* SrLaTiN₃ (C2/c, #15): r2SCAN G 50 GPa, Young's modulus 129 GPa